[r²SCAN+rVV10] rhombohedral Bi2Se3, P substituting for Bi: Bader charge on P for defect charge state q = 0 = 0.42 e